Computed values

r2SCAN gives H_i in amorphous InGaZnO4 generated with a cooling rate of 3 K/ps (N = 168 atoms, sample 1, E_F − E_CBM = 0, with respect to ½H2) (remark: a learned potential made the glass; not checked against measurements; includes a lasting rearrangement of the glass) a formation energy of a hydroxyl with two nearby trapped electrons at the most stable site in charge state -1 of 0.42 eV.
HSE06 ΔSCF on r2SCAN+rVV10 geometries gives a Si atom (in C3H7ClSi; bonded to C and Cl, and to 2 O of the surface) of the adsorbed product of the step O-H* + O-Si(nPr)Cl2* → (O)2Si(nPr)Cl* + HCl (earlier: Si(nPr)Cl3 binds at O-H and loses Cl as HCl) on a-SiO2 functionalized with OH at 4.1 groups/nm² (0.69 nm⁻² coverage) (remark: its lab check passed, but had no case like this; one small patch, and a learned potential made the glass; the surface is metastable, as it has a lower form; the product may have lower forms) a Si 2p3/2 core ionization energy (relative to the vacuum level of the surface with no adsorbate, calibrated using one experimental peak) of 108.56 eV and an E_B(Si 2p3/2) − E_B(substrate Si 2p3/2) of -0.35 eV.